Computed values

Formula, Space group, Theory, Result
Sc4CoAu3, "P4/mmm, no. 123", r²SCAN, mean Bader charge on scandium atoms 1.60 e; mean Bader charge on cobalt atoms -1.46 e; mean Bader charge on gold atoms -1.65 e
Sc2InN, "Cmcm, no. 63", r²SCAN, mean Bader charge on scandium atoms 1.51 e; mean Bader charge on indium atoms -0.99 e; mean Bader charge on nitrogen atoms -2.04 e
HfV2Ni4As4, "Pm, no. 6", r²SCAN, mean Bader charge on hafnium atoms 1.72 e; mean Bader charge on vanadium atoms 1.13 e; mean Bader charge on nickel atoms -0.18 e; mean Bader charge on arsenic atoms -0.81 e
LiCrGe2O6, "C2/c, no. 15", r2SCAN+U, mean Bader charge on lithium atoms 0.92 e; mean Bader charge on chromium atoms 1.92 e; mean Bader charge on germanium atoms 2.51 e; mean Bader charge on oxygen atoms -1.31 e
CsMnF4·2H2O, "C2/c, no. 15", r2SCAN+U, mean Bader charge on cesium atoms 0.94 e; mean Bader charge on manganese atoms 2.03 e; mean Bader charge on oxygen atoms -1.29 e; mean Bader charge on hydrogen atoms 0.65 e; mean Bader charge on fluorine atoms -0.74 e
C2H8NNaO6P2, "P-1, no. 2", r2SCAN+rVV10, mean Bader charge on sodium atoms 0.90 e; mean Bader charge on carbon atoms -0.43 e; mean Bader charge on phosphorus atoms 3.64 e; mean Bader charge on oxygen atoms -1.53 e; mean Bader charge on nitrogen atoms -1.17 e; mean Bader charge on hydrogen atoms 0.38 e
C28H24N2O2S, "C2, no. 5", r2SCAN+rVV10, mean Bader charge on carbon atoms 0.12 e; mean Bader charge on hydrogen atoms 0.07 e; mean Bader charge on oxygen atoms -1.23 e; mean Bader charge on nitrogen atoms -1.31 e; mean Bader charge on sulfur atoms 0.05 e
N3H, "Cc, no. 9", r2SCAN+rVV10, mean Bader charge on nitrogen atoms -0.17 e; mean Bader charge on hydrogen atoms 0.51 e
CsPbRuBr6, "C2, no. 5", r2SCAN+rVV10, mean Bader charge on cesium atoms 0.86 e; mean Bader charge on lead atoms 1.19 e; mean Bader charge on ruthenium atoms 0.95 e; mean Bader charge on bromine atoms -0.50 e
Y10Si17, "Imm2, no. 44", r²SCAN, mean Bader charge on yttrium atoms 1.59 e; mean Bader charge on silicon atoms -0.93 e
Y3MnNi8, "R3m, no. 160", r²SCAN, mean Bader charge on yttrium atoms 1.52 e; mean Bader charge on manganese atoms 0.47 e; mean Bader charge on nickel atoms -0.63 e
Hf3Ti2Rh3, "Immm, no. 71", r²SCAN, mean Bader charge on hafnium atoms 1.27 e; mean Bader charge on titanium atoms 0.75 e; mean Bader charge on rhodium atoms -1.77 e
HfSbS, "C2/m, no. 12", r²SCAN, mean Bader charge on hafnium atoms 1.88 e; mean Bader charge on antimony atoms -0.71 e; mean Bader charge on sulfur atoms -1.17 e
La2MgNi4Ge3, "P-4m2, no. 115", r²SCAN, mean Bader charge on lanthanum atoms 1.49 e; mean Bader charge on magnesium atoms 1.48 e; mean Bader charge on nickel atoms -0.66 e; mean Bader charge on germanium atoms -0.60 e
ScRh3Zn2, P-3m1, r²SCAN, mean Bader charge on scandium atoms 1.58 e; mean Bader charge on rhodium atoms -0.76 e; mean Bader charge on zinc atoms 0.35 e
Ga7AlO12, "P-1, no. 2", r²SCAN, mean Bader charge on gallium atoms 1.98 e; mean Bader charge on aluminum atoms 2.59 e; mean Bader charge on oxygen atoms -1.37 e
HfRh2P2, "P-3m1, no. 164", r²SCAN, mean Bader charge on hafnium atoms 1.81 e; mean Bader charge on rhodium atoms -0.25 e; mean Bader charge on phosphorus atoms -0.65 e
C15H13NO3, "P-1, no. 2", r2SCAN+rVV10, mean Bader charge on carbon atoms 0.24 e; mean Bader charge on hydrogen atoms 0.09 e; mean Bader charge on oxygen atoms -1.16 e; mean Bader charge on nitrogen atoms -1.29 e
C18H13NO2, "P-1, no. 2", r2SCAN+rVV10, mean Bader charge on carbon atoms 0.15 e; mean Bader charge on hydrogen atoms 0.07 e; mean Bader charge on oxygen atoms -1.18 e; mean Bader charge on nitrogen atoms -1.31 e
LaFe4Al, "Cmmm, no. 65", r²SCAN, mean Bader charge on lanthanum atoms 1.35 e; mean Bader charge on iron atoms -0.48 e; mean Bader charge on aluminum atoms 0.57 e
Zn2TeO5, "C2/c, no. 15", r²SCAN, mean Bader charge on zinc atoms 1.41 e; mean Bader charge on tellurium atoms 3.42 e; mean Bader charge on oxygen atoms -1.25 e
La4Ni2GaGe4, "C2/m, no. 12", r²SCAN, mean Bader charge on lanthanum atoms 1.38 e; mean Bader charge on nickel atoms -0.55 e; mean Bader charge on gallium atoms -0.78 e; mean Bader charge on germanium atoms -0.91 e
BaGa2I6, "R3, no. 146", r2SCAN+rVV10, mean Bader charge on barium atoms 1.52 e; mean Bader charge on gallium atoms 0.73 e; mean Bader charge on iodine atoms -0.50 e
WPdPt14, P4/mmm, r²SCAN, mean Bader charge on tungsten atoms 1.48 e; mean Bader charge on palladium atoms 0.18 e; mean Bader charge on platinum atoms -0.12 e